With DFT-r2SCAN, we obtain for LiGe (lithium germanide) (I4mm) a net transport spin polarization along the majority-spin direction of 0.0 %.
Calculations on VMoN2 (P63/mmc) with DFT-r2SCAN yield a maximum magnetic moment on an individual atom of 1.23 μ_B, a magnetization of 0.00 T, a magnitude of the spin polarisation of the Fermi-level density of states of 0.0 % and an energy change from FM to the most stable non-FM ordering of -107 meV per magnetic atom.
Calculations on LuCuTe2 (lutetium copper telluride) (P21/m) with DFT-HSE06 yield a theoretical minimum direct energy gap of 1.16 eV.
With DFT-HSE06, we obtain for HgGa2O4 (mercury gallium oxide) (Fd-3m) a theoretical minimum direct energy gap of 2.22 eV, a crystal density of 8.20 g cm⁻³ and an E_hull (compound itself excluded from the hull) of 44 meV/atom.
With DFT-r2SCAN, we obtain for CsNaZrTe3 (Cmcm) a theoretical band gap of 0.39 eV.
Calculations on Li2BaGe (lithium barium germanide) (Pmmn) with r2SCAN+rVV10 yield a formation energy from the elements of -0.48 eV per atom.
Calculations on Rb2CuTaS4 (rubidium copper tantalum sulfide) (Fddd) with DD-r2SCANH with spin-orbit coupling yield an excess of the smallest direct bandgap over the fundamental bandgap at the DD-r2SCANH level of 0.33 eV.
Calculations on Th3InC (thorium indium carbide) (Pm-3m) (wavelength: 450, thickness: 10) with DFT-PBEsol yield a C* of 2, a solar absorptivity of a planar surface of 37 %, a visible light transmittance of a film 10 nm thick of 20 %, a width of the photon-energy interval showing hyperbolic behaviour of 0.00 eV and a reflectance difference between polarizations at 450 nm of 0 points.
With DFT-r2SCAN, we obtain for ScNbS4 (P2) a formation energy from the elements of -1.49 eV per atom.
Calculations on copper thiophosphate (Pmn21) with r2SCAN+rVV10, averaged at 300 K yield an average hole effective mass of 1.02 m0.
Calculations on Mg2Ti2AlB10 (magnesium titanium aluminum boride) (P6/mmm) with DFT-r2SCAN yield a theoretical band gap of 0.00 eV.
Calculations on Mg6V4O13(AsO4)2 (C2/m) with DFT-r2SCAN yield an ion-clamped dielectric constant of 3.62, a min. optical phonon freq. of 70 cm^-1, a frequency of the highest optical mode at the Γ point (LO–TO splitting included) of 1055 cm^-1 and a 1/ε_∞ − 1/ε_0 of 0.225.
With r2SCAN, for one domain at 0 K, we obtain for Na3(SeO4)F (P-43m) a magnitude of the longitudinal piezoelectric coefficient d_33 along c of 0.0 pC/N.
Calculations on intermetallic Na2SrZn (P4mm) with DFT-r2SCAN yield a mean atomic volume of 33.4 Å^3/atom.
Calculations on RbNa3Mg4F12 (Cmcm) with DFT-r2SCAN yield a magnetic moment per atom of 0.00 μB per atom.
With DFT-HSE06, we obtain for Ba3CaMoO7 (P21/m) a theoretical band gap of 3.11 eV.